DFT results

At the r2SCAN meta-GGA level, Ag3TiZn4 (P4/mmm, #123) shows a Ti 3d projected DOS at the Fermi level (states/eV per Ti atom) of 0.94, an Ag 4d projected DOS at the Fermi level (states/eV per Ag atom) of 0.035 and a Zn 3d projected DOS at the Fermi level (states/eV per Zn atom) of 0.008.
At the r2SCAN meta-GGA level, Cu2LaRh3 (P6/mmm, #191) shows a La 5d projected DOS at the Fermi level (states/eV per La atom) of 0.17, a La 4f projected DOS at the Fermi level (states/eV per La atom) of 0.046, a Rh 4d projected DOS at the Fermi level (states/eV per Rh atom) of 1.05 and a Cu 3d projected DOS at the Fermi level (states/eV per Cu atom) of 0.24.
At the r2SCAN meta-GGA level, LaRh12B6 (R-3m) shows a La 5d projected DOS at the Fermi level (states/eV per La atom) of 0.33, a La 4f projected DOS at the Fermi level (states/eV per La atom) of 0.075, a Rh 4d projected DOS at the Fermi level (states/eV per Rh atom) of 0.97 and a B 2p projected DOS at the Fermi level (states/eV per B atom) of 0.14.
According to r2SCAN meta-GGA, BaPt2Al5 (Immm) has a Ba 5d projected DOS at the Fermi level (states/eV per Ba atom) of 0.29, a Pt 5d projected DOS at the Fermi level (states/eV per Pt atom) of 0.15 and an Al 3p projected DOS at the Fermi level (states/eV per Al atom) of 0.24.
According to r2SCAN meta-GGA, FeNi4Rh (P6/mmm) has a Fe 3d projected DOS at the Fermi level (states/eV per Fe atom) of 0.27, a Ni 3d projected DOS at the Fermi level (states/eV per Ni atom) of 0.72 and a Rh 4d projected DOS at the Fermi level (states/eV per Rh atom) of 0.32.
According to r2SCAN meta-GGA, Al2La3Zn (P4/mmm, #123) has a La 5d projected DOS at the Fermi level (states/eV per La atom) of 0.78, a La 4f projected DOS at the Fermi level (states/eV per La atom) of 0.11, a Zn 3d projected DOS at the Fermi level (states/eV per Zn atom) of 0.014 and an Al 3p projected DOS at the Fermi level (states/eV per Al atom) of 0.44.
At the r2SCAN meta-GGA level, BaPd10Y (Pmmm, #47) shows a Ba 5d projected DOS at the Fermi level (states/eV per Ba atom) of 0.19, an Y 4d projected DOS at the Fermi level (states/eV per Y atom) of 0.23 and a Pd 4d projected DOS at the Fermi level (states/eV per Pd atom) of 0.96.
According to r2SCAN meta-GGA, Ca3NbPd12 (P4/mmm, #123) has a Ca 3d projected DOS at the Fermi level (states/eV per Ca atom) of 0.18, a Nb 4d projected DOS at the Fermi level (states/eV per Nb atom) of 0.99 and a Pd 4d projected DOS at the Fermi level (states/eV per Pd atom) of 0.39.
According to r2SCAN meta-GGA, Co3Cr2Ir3 (Amm2, #38) has a Cr 3d projected DOS at the Fermi level (states/eV per Cr atom) of 0.84, a Co 3d projected DOS at the Fermi level (states/eV per Co atom) of 0.83 and an Ir 5d projected DOS at the Fermi level (states/eV per Ir atom) of 0.58.
At the r²SCAN+U level, CuO6Pd3 (Cmmm, #65) shows a Cu 3d projected DOS at the Fermi level (states/eV per Cu atom) of 0.013, a Pd 4d projected DOS at the Fermi level (states/eV per Pd atom) of 0.062 and an O 2p projected DOS at the Fermi level (states/eV per O atom) of 0.018.
According to r2SCAN meta-GGA, Al2GeY5 (I4/mcm, #140) has an Y 4d projected DOS at the Fermi level (states/eV per Y atom) of 0.85, an Al 3p projected DOS at the Fermi level (states/eV per Al atom) of 0.31, a Ge 4s projected DOS at the Fermi level (states/eV per Ge atom) of 0.005 and a Ge 4p projected DOS at the Fermi level (states/eV per Ge atom) of 0.085.
According to r2SCAN meta-GGA, Ta3As (C2/c) has a Ta 5d projected DOS at the Fermi level (states/eV per Ta atom) of 0.61, an As 4s projected DOS at the Fermi level (states/eV per As atom) of 0.007 and an As 4p projected DOS at the Fermi level (states/eV per As atom) of 0.062.
According to r2SCAN meta-GGA, Eu4F10Rb (I4/mmm, #139) has a Eu 5d projected DOS at the Fermi level (states/eV per Eu atom) of 0.013, a Eu 4f projected DOS at the Fermi level (states/eV per Eu atom) of 3.93 and a F 2p projected DOS at the Fermi level (states/eV per F atom) of 0.028.
According to r2SCAN meta-GGA, Cu2Pd8Sc (C2/m, #12) has a Sc 3d projected DOS at the Fermi level (states/eV per Sc atom) of 0.17, a Pd 4d projected DOS at the Fermi level (states/eV per Pd atom) of 0.65 and a Cu 3d projected DOS at the Fermi level (states/eV per Cu atom) of 0.19.
According to r2SCAN meta-GGA, VMn5Ga2 (I4/mmm) has a V 3d projected DOS at the Fermi level (states/eV per V atom) of 0.42, a Mn 3d projected DOS at the Fermi level (states/eV per Mn atom) of 0.48, a Ga 4s projected DOS at the Fermi level (states/eV per Ga atom) of 0.053 and a Ga 4p projected DOS at the Fermi level (states/eV per Ga atom) of 0.22.
At the r2SCAN meta-GGA level, CrRh14Sc (P4/mmm, #123) shows a Sc 3d projected DOS at the Fermi level (states/eV per Sc atom) of 0.29, a Cr 3d projected DOS at the Fermi level (states/eV per Cr atom) of 0.80 and a Rh 4d projected DOS at the Fermi level (states/eV per Rh atom) of 1.05.
According to r2SCAN meta-GGA, InNZr2 (R-3m, #166) has a Zr 4d projected DOS at the Fermi level (states/eV per Zr atom) of 0.67, an In 5s projected DOS at the Fermi level (states/eV per In atom) of 0.018, an In 5p projected DOS at the Fermi level (states/eV per In atom) of 0.16 and a N 2p projected DOS at the Fermi level (states/eV per N atom) of 0.061.
According to r²SCAN+rVV10, Se2TeTl4 (Cmcm, #63) has a Tl 6s projected DOS at the Fermi level (states/eV per Tl atom) of 0.064, a Tl 6p projected DOS at the Fermi level (states/eV per Tl atom) of 0.039, a Te 5s projected DOS at the Fermi level (states/eV per Te atom) of 0.003, a Te 5p projected DOS at the Fermi level (states/eV per Te atom) of 0.25 and a Se 4p projected DOS at the Fermi level (states/eV per Se atom) of 0.12.
At the r2SCAN meta-GGA level, Ga3MnV12 (Pmmm, #47) shows a V 3d projected DOS at the Fermi level (states/eV per V atom) of 1.01, a Mn 3d projected DOS at the Fermi level (states/eV per Mn atom) of 0.36, a Ga 4s projected DOS at the Fermi level (states/eV per Ga atom) of 0.016 and a Ga 4p projected DOS at the Fermi level (states/eV per Ga atom) of 0.17.
According to r²SCAN+rVV10, As3Cd4Cs (R-3m, #166) has a Cd 4d projected DOS at the Fermi level (states/eV per Cd atom) of 0.001, an As 4s projected DOS at the Fermi level (states/eV per As atom) of 0.00 and an As 4p projected DOS at the Fermi level (states/eV per As atom) of 0.030.
According to r2SCAN meta-GGA, CoLa2NPt (P4/mmm, #123) has a La 5d projected DOS at the Fermi level (states/eV per La atom) of 0.31, a La 4f projected DOS at the Fermi level (states/eV per La atom) of 0.047, a Co 3d projected DOS at the Fermi level (states/eV per Co atom) of 0.45, a Pt 5d projected DOS at the Fermi level (states/eV per Pt atom) of 0.11 and a N 2p projected DOS at the Fermi level (states/eV per N atom) of 0.043.
According to r2SCAN meta-GGA, Y2AuIn (P4/mmm) has an Y 4d projected DOS at the Fermi level (states/eV per Y atom) of 0.80, an Au 5d projected DOS at the Fermi level (states/eV per Au atom) of 0.082, an In 5s projected DOS at the Fermi level (states/eV per In atom) of 0.036 and an In 5p projected DOS at the Fermi level (states/eV per In atom) of 0.31.
According to r2SCAN meta-GGA, YbCo3P2 (Pmmn) has an Yb 5d projected DOS at the Fermi level (states/eV per Yb atom) of 0.28, an Yb 4f projected DOS at the Fermi level (states/eV per Yb atom) of 1.41, a Co 3d projected DOS at the Fermi level (states/eV per Co atom) of 0.55 and a P 3p projected DOS at the Fermi level (states/eV per P atom) of 0.18.
According to r²SCAN+rVV10, InSnSb (P63mc) has an In 5s projected DOS at the Fermi level (states/eV per In atom) of 0.075, an In 5p projected DOS at the Fermi level (states/eV per In atom) of 0.33, a Sn 5s projected DOS at the Fermi level (states/eV per Sn atom) of 0.067, a Sn 5p projected DOS at the Fermi level (states/eV per Sn atom) of 0.32, a Sb 5s projected DOS at the Fermi level (states/eV per Sb atom) of 0.061 and a Sb 5p projected DOS at the Fermi level (states/eV per Sb atom) of 0.19.